Simulation summary

compound; space group; theory; result
Sr2Pd4GaGe3; P-4m2; r2SCAN; "mean Sr Bader volume 18.1 Å^3; mean Pd Bader volume 21.8 Å^3; mean Ga Bader volume 16.8 Å^3; mean Ge Bader volume 19.2 Å^3"
La7GdO12; I212121; r2SCAN; "mean La Bader volume 20.1 Å^3; mean Gd Bader volume 16.0 Å^3; mean O Bader volume 17.1 Å^3"